Simulation summary

r2SCAN+rVV10 predicts that the O-centered Al₂O dangling bond near the monolayer WSe2–amorphous Al2O3 interface after H addition (at a depth of 1.5 Å in amorphous Al2O3 from interface 1) (remark: one site in one model; a lower structure may be missing; not checked against measurements) has an E_pass with H2 molecules, EF at midgap of monolayer WSe2, negative means exothermic of -1.67 eV.
RPBE//rev-vdW-DF2 predicts that the reaction Rh(acac)(CO)2* → Rh(CH3C(O)CHC(CH2)O)(CO)2* + H* on Rh(111) precovered with 5.1 C2H5 per nm² (1.57 nm² cell, acac: acetylacetonate) (remark: the barrier may be too high, as the path starts above the reactants' lowest state; the reactant is unbound in this method, so this means little) has a barrier height from the adsorbed reactant to the transition state of 3.07 eV.
PBEsol on HSE06 geometries predicts that the complex formed by a Hf atom occupying an Y lattice site and a vacancy on the Y sublattice (Hf(Y)–V(Y)) in cubic O3Y2 (charge -1, spin 1/2, on the Y site with 6 O at a mean 2.28 Å and the Y site with 6 O at a mean 2.28 Å, about C1 symmetry, nucleus: Y with 6 O at 2.21 to 2.37 Å, 2.28 Å from the atom with the most spin) (remark: this charge is never the stable one; the isotropic part lacks core polarization) has an isotropic hyperfine constant a of yttrium-89 of 6.40 MHz and an Y-89 axial HFCC b (A∥ = a_iso + 2b) of -0.17 MHz.
ωB97X-D3(BJ) gives the gas-phase reaction Mo(CO)5 + SiH(OSiH3)3 → MoH(Si(OSiH3)3)(CO)5 (second reactant: a molecular model of a hydride; surface modeled: silica) a singlet-path TS entropy at 298 K and 1 bar with respect to infinitely separated reactants of -186.7 J/(mol K) and a ZPE(TS) − ZPE(reactants), singlet path, reactants at infinite separation of 2.6 kJ/mol.
r2SCAN predicts that interstitial Sb diffusion in tantalum aluminum carbide Ta2AlC (P6_3/mmc, hexagonal) has a μ(Sb) in the lowest-energy state of 0 Bohr magnetons, a defect-induced volume change upon relaxation, lowest-energy state of 16.9 Å³, a shortest Sb-Ta distance in the lowest-energy state of 2.84 Å and a shortest Sb-Al distance in the lowest-energy state of 3.15 Å.
r2SCAN predicts that Mn on Ta's site at the stacking fault on (0001) in tantalum silicide TaSi2 (P6_222, hexagonal) (rigid-body shift (1/6)[2-1-10]) (remark: not checked against measurements) has a segregation energy at the site closest to the fault plane (negative = bound) of 0.353 eV, an E_seg at the most stable site near the fault, negative for binding of -0.116 eV and a change in fault energy per 1% of sites, estimated for a dilute random solid solution of -0.1 mJ/m².
DD-PBE0 on r2SCAN geometries predicts that one extra W atom in phosphosilicate glass whose P:Si atomic ratio is 1:8 (charge state +2, EF at midgap, averaged over the lowest-energy site of each cell) (remark: not checked against measurements; the glass is a bond-switching model; this method may prefer other sites) has an E_sol (ref. free W atom) of -2.26 eV.
transition-state theory on RPBE with PBEsol's prefactor predicts that a single W adatom at a close-packed step on the Pd(100) surface (remark: the same calculation in r2SCAN+rVV10 missed its lab check on barriers; the adatom is metastable, as it's lower once it enters or rearranges the surface; the program warned about an electronic state; the slab's magnetism may be an artefact) has a jump rate per path parallel to the step at its foot, 25 °C of 3.5e-08 s⁻¹, a jump rate per path parallel to the step at its foot, 100 °C of 0.00037 s⁻¹, a jump rate per path parallel to the step at its foot, 250 °C of 14 s⁻¹ and a jump rate per path parallel to the step at its foot, 400 °C of 4900 s⁻¹.
r2SCAN gives the Ni-F pair (Ni on Cu's site and F on Cu's site) in Cu (Fm-3m) (108-site supercell, 2.09 Å apart, on lattice sites 2.53 Å apart, sharing 4 host neighbours) a closest F-Cu contact of 2.27 Å and an off-center displacement of F of 0.54 Å.
r2SCAN+rVV10 gives the reaction H* + H* → H2(g) (recombinative desorption) at two bonded surface atoms (In-H and P-H) on otherwise clean InP(111)A-2×2 (1.80 nm² cell) (remark: not checked against measurements) an energy change of reaction, final state = separated products of 0.13 eV, a reaction energy to the adsorbed products, before desorption of 0.08 eV and an E_des of the gaseous product of 0.05 eV.
binary-encounter-Bethe (BEB) theory on G0W0 levels//ωB97X-D3(BJ) predicts that gaseous CoCp(py) (name: (cyclopentadienyl)(pyridine)cobalt) (remark: not checked against measurements) has a total EI cross section (8 eV) of 0.848 Å², a total EI cross section (10 eV) of 2.14 Å², a total EI cross section (12 eV) of 3.63 Å², a total EI cross section (15 eV) of 7.02 Å², a total EI cross section (20 eV) of 13.1 Å² and a total EI cross section (30 eV) of 22.2 Å².
r2SCAN-D4//ωB97X-D3(BJ) gives gaseous MgCp(CF3) (name: (cyclopentadienyl)(trifluoromethyl)magnesium) (remark: not checked against measurements) a vertical ionization energy of 9.04 eV, an ionization energy (adiabatic) of 8.78 eV, an EA (adiabatic) of 0.56 eV and an anion vertical electron detachment energy (VEDE) of 1.27 eV.
ωB97M-V//ωB97X-D3(BJ) gives the bimolecular gas-phase abstraction step GeH3 + ScBr3 → GeH3Br + ScBr2 (remark: this method missed its lab check on activation energies; the saddle lies below the separated products; a lower saddle may exist) a 298 K activation enthalpy for the doublet channel measured from the separated-reactant asymptote of -10.1 kJ/mol.
r2SCAN gives the recoil ejection of H from the surface of reconstructed variant of OH-bearing amorphous InGaZnO4 (outermost H atom with 1 H-O bond to the surface, recoil along the outward surface normal, 1.16 nm² cell, 0 K) (remark: not checked against measurements; a learned potential made the glass) a frozen-geometry removal energy E_rem of neutral H of 5.12 eV.
r2SCAN predicts that the complex formed by a Ge atom occupying a La lattice site and the H interstitial (Ge(La)–H(i)) in hexagonal La2O3 (charge state +2) (remark: such values missed their lab check) has an initial-state O 1s core-level binding energy shift relative to the pristine crystal for an atom 3.6 Å from the defect center of 0.15 eV and an initial-state O 1s core-level binding energy shift relative to the pristine crystal for an atom 3.7 Å from the defect center of 0.20 eV.
rev-vdW-DF2 predicts that EtCpH adsorbed on Al-terminated NiAl(100) (EtCpH: 1-ethylcyclopentadiene) has a shortest C-Al distance (adsorbate C, surface Al) of 2.03 Å and a d_max(C-C) within the adsorbate of 1.57 Å.
HSE06 on r2SCAN geometries gives an O atom (bonded to 3 In and 1 Ga; 3.86 Å from the defect) at interstitial H (charge -1; as a hydroxyl; nearest metals Ga at 2.4 Å, In at 2.6 Å, Ga at 2.7 Å, Ga at 2.8 Å and Ga at 3.1 Å) in amorphous In-Ga oxide (In:Ga = 1:2) (remark: such values missed their lab check; a learned potential made the glass; metals trap two of the electrons, and in HSE06 such forms are almost never as stable as charge +1; includes a lasting rearrangement of the glass) a ¹⁷O NMR quadrupolar coupling parameter C_Q of 3.35 MHz.
one-shot HSE06 on r2SCAN+rVV10 orbitals and geometries gives a substrate-free ZrO2 film 6 cation layers thick, cut parallel to the (001) plane of the monoclinic P21/c crystal (2×1 cell, bare faces, 1 tantalum in place of zirconium and 1 nitrogen in place of oxygen per 54 Å² cell, dopants in the first cation layer from the surface) (remark: not checked against measurements) a dissolution energy of monoclinic TaON in the host, releasing monoclinic ZrO2 of -0.122 eV per Ta.
PBEsol gives the band of the Al-O stretch of OH bonded to two Al (3 modes per cell) at the reacting site after the step O-H* + HfBr4 → O-HfBr3* + HBr on OH-terminated α-Al2O3(0001) with 15.3 bridging OH nm⁻² (A_cell = 1.4 nm²) (remark: not checked against measurements; the product may have lower forms; less sure, as it couples to atoms that were held; rough, from few k-points) an in-plane infrared intensity Ix + Iy per cell of 500 km/mol.
a mean-field microkinetic model on r2SCAN+rVV10//rev-vdW-DF2 (worse than guessing on published processes) predicts that EtCpRu(DMPD)/O2/H2 thermal ALD of Ru on Ru(10-15) (doses: 10 Pa for 2 s then 100 Pa for 10 s then 100 Pa for 10 s, with 5 s purges, dmpd: 2,4-dimethylpentadienyl) (remark: this model missed its lab check; every site acts as a step edge in the model; the precursor already loosens a ligand as it lands; the model has no sink for the precursor's carbon, so any that stays limits growth; no growth of Ru; that may be false, as this functional puts deposition too far uphill) has a net growth per cycle of ruthenium at a deposition temperature of 100 °C of 0.00 atoms/nm².
RPBE-D3//r2SCAN+rVV10 predicts that NMe3 adsorbed on Si(111), with one H on each top Si atom (coverage 0.87 per nm², intact) (remark: not checked against measurements) has an energy of adsorption, negative when adsorption is favorable of -0.29 eV.
transition-state theory on r2SCAN+rVV10 gives the reaction Ta-N + HBr → Ta-Br + H-N of one molecule with one Ta-N bond in non-crystalline Ta3N5 (reaction at one typical 2.12 Å bond, where the attacked Ta has 6 N ligands and the departing N binds 4 Ta at 88°, 99° and 171° to that bond) (remark: not checked against measurements; a learned potential made the glass; other bonds change too; leaves out any barrier to the bond's final parting; no tunnelling or back reaction) a log10(A/s⁻¹) at 25 °C (ZPE term included in A) of 13.8, a log10(A/s⁻¹) at 400 °C (ZPE term included in A) of 13.4 and a log10(A/s⁻¹) at 900 °C (ZPE term included in A) of 13.4.
harmonic transition-state theory on RPBE//rev-vdW-DF2 gives the surface dissociation step C2H6(ad) → 2 CH3(ad) on platinum(111) (remark: the reactant is unbound in this method, so this means little) a log10 of the forward rate constant in s⁻¹ at 200 °C of -15.7, a log10 of the forward rate constant in s⁻¹ at 300 °C of -10.9 and a log10 of the forward rate constant in s⁻¹ at 400 °C of -7.6.
harmonic transition-state theory on optB88-vdW//rev-vdW-DF2 predicts that the decomposition of surface-bound CoCl2 to surface-bound CoCl and Cl on Si-terminated CoSi2(111) bearing an Cl precoverage of 9.0 per nm² (lateral cell area: 1.12 nm²) (remark: the same calculation in rev-vdW-DF2 missed its lab check on clean surfaces' barriers; the surface itself rearranges; the layer rearranges into a higher form than its reference, and a lower one may exist; an adsorbed state may be short-lived; the saddle has no imaginary mode on a rigid slab; may include a further rebuilding of the surface; the saddle is mainly another motion than the bond's breaking) has a log10 of the forward rate constant in s⁻¹ at 200 °C of 3.7, a log10 of the forward rate constant in s⁻¹ at 300 °C of 5.2 and a log10 of the forward rate constant in s⁻¹ at 400 °C of 6.3.
RPBE//r2SCAN+rVV10 gives the reaction SnCl3* + H* → SnCl2* + HCl(g) (elimination from an adsorbed fragment; the group's Cl leaves with the other site's H) at two bonded surface atoms (Ge-SnCl3 and Ge-H) on otherwise hydrogen-covered germanium (110) surface (lateral cell area of 1.36 nm²) (remark: not checked against measurements) a reaction energy to infinitely separated products (best site among those sampled) of 0.55 eV.
DD-PBE0 on HSE06 geometries gives the complex formed by a S atom occupying an O lattice site and a Zr atom occupying a Si lattice site (S(O)–Zr(Si)) in alpha-quartz O2Si (charge -1, spin 1/2, about C1 symmetry, nucleus: Si with 3 O at 1.63 Å and 1 S at 2.02 Å, 3.37 Å from the atom with the most spin) a Voronoi spin population of the atom of 0.047 electrons.
DD-PBE0 on HSE06 geometries predicts that Al on Zr's site next to Ti on Hf's site in HfZrO4 (Pc) (polar orthorhombic phase, Hf and Zr in alternate (001) planes, charge 0, spin 1/2, about C1 symmetry, nucleus: Zr with 7 O at 2.03 to 2.30 Å, 3.69 Å from the atom with the most spin) (remark: a lower, rearranged state exists; the sign means little, as η is near 1) has a quadrupolar coupling constant of ⁹¹Zr of 20.3 MHz.
r2SCAN gives an O atom (bonded to 2 In, 1 Ga and 1 Zn; 2.75 Å from the defect) at an O vacancy holding one H (charge -1; as H on metal; the missing O was bonded to 1 In and 2 Ga; nearest metals Ga at 1.9 Å, Ga at 2.0 Å, In at 2.3 Å, In at 3.0 Å and Zn at 3.5 Å) in amorphous multicomponent oxide with In, Ga and Zn cations in a mole ratio of 2:1:1 (remark: such values missed their lab check; a learned potential made the glass; it may ionize in a larger cell; metals trap two of the electrons, and in HSE06 such forms are almost never as stable as charge +1) a ¹⁷O NMR quadrupolar coupling parameter C_Q of -3.23 MHz and an electric field gradient asymmetry parameter of 0.56.
HISS predicts that interstitial Cl in amorphous Ga2O3 (at a site where it rests at charge -1 as a chloride ion, with Cl bonded to Ga at 2.63 Å, Fermi level at the conduction band minimum, against ½Cl2) (remark: a learned potential made the glass; not checked against measurements; one site in one model) has a formation energy of the defect in the -1 charge state of -1.19 eV.
r2SCAN gives Be on Al's site next to Hf on Al's site in wurtzite AlN (P63mc) (in its lowest form at each charge) (remark: not checked against measurements) a relaxation volume in charge state +1 with the Fermi level at the valence band maximum of 6.1 Å³, an Ω_rel for q = +1 with EF at the conduction-band minimum of 12.8 Å³, a dΔE_f/dε for (001) in-plane biaxial strain (positive in tension), q = +1, εF = 0 at the VBM of -36 meV/%, a minimum ∂E_form/∂ε over orientations, uniaxial tension along [100] with lateral relaxation, charge state +1, Fermi level at Ev of -15 meV/% and a maximum strain derivative of the defect formation energy over orientations, uniaxial tension along [100], charge state +1, Fermi level at the VBM of -11 meV/%.
RPBE//r2SCAN+rVV10 predicts that the reaction La* + 3 Cl* + NMe3(g) → La vacancy + LaCl3(NMe3)(g) at a top La atom (originally bonded to 8 Cl) on LaCl3(10-10) (1.96 nm² cell) (remark: not checked against measurements) has a total reaction energy per atom removed of 1.27 eV.
r2SCAN + T-matrix and Boltzmann transport gives Au on Hf's site in monoclinic HfO2 (P21/c) (charge -3, Au relaxed off the site, like an interstitial beside a vacancy, no free-carrier scattering, 1e20 defects/cm³, 300 K, relaxation-time approximation) (remark: this method missed its lab check on dopants that give free carriers; the defect's scattering is probably a little low; the host's anharmonic force constants fit less well than usual) a ν at 50% cumulative κL of 2.3 THz and a phonon mean free path (MFP) at which cumulative κ reaches 50% of the total of 16 nm.